Within r2SCAN, a V_O+NH defect near the interface of a HfO₂ layer on Si(001) (a-HfO₂, 0.3 Å from interface 1 = upper Si(001) surface in contact with HfO₂) (remark: one site in one model; the defect moves or rebonds away from this site; a nearby site is lower; the passivant doesn't stay bonded at the defect; includes a wider rearrangement of the stack; its depth differs with its charge; not checked against measurements) is found to have a binding energy (positive if bound) relative to a free NH radical, Fermi level at the VBM of Si of 6.74 eV.
an O vacancy with added NH near the interface of amorphous HfO2 on monolayer WSe2 (2.0 Å into the amorphous HfO2 from interface 1) was studied in r²SCAN+rVV10 (remark: one site in one model; the defect moves or rebonds away from this site; includes a wider rearrangement of the stack; a lower structure may be missing; not checked against measurements), where its binding energy (positive if bound) relative to a free NH radical (Fermi level at the VBM of monolayer WSe2) equals 4.47 eV, its binding energy (positive if bound) relative to a free NH radical (Fermi level at mid-gap of monolayer WSe2) equals 5.88 eV and its binding energy (positive if bound) relative to a free NH radical (Fermi level at the CBM of monolayer WSe2) equals 7.29 eV.
Within r2SCAN, an O vacancy with added NH near the interface of amorphous Al₂O₃ on amorphous SiO₂ (1.2 Å deep in a-Al₂O₃, measured from interface 1) (remark: one site in one model; the passivant doesn't stay bonded at the defect; not checked against measurements) is found to have an energy released on binding a free NH radical (positive if bound), charge +1 throughout of 4.74 eV.
Within r²SCAN+rVV10, a V_O+NH defect near the interface of a-SiO₂ on single-layer MoS₂ (1.8 Å deep in a-SiO₂, measured from interface 1) (remark: one site in one model; includes a wider rearrangement of the stack; not checked against measurements) is found to have a binding energy (positive if bound) relative to a free NH radical (Fermi level at the VBM of monolayer MoS2) of 6.49 eV.